CrV3N4 [P-6m2, #187] | phonons alone in r2SCAN, at 300 K | r2SCAN electron mean free path at 300 K: 14.3 nm
RbPt2Cd3 [Cmcm, #63] | phonons alone in r2SCAN, at 300 K | r2SCAN electron mean free path at 300 K: 9.1 nm
TiV4B6 [Cmmm, #65] | phonons alone in r2SCAN, at 300 K | r2SCAN electron mean free path at 300 K: 16.1 nm
Y3SiSe2 [Immm] | phonons alone in r2SCAN, at 300 K | r2SCAN electron mean free path at 300 K: 11.9 nm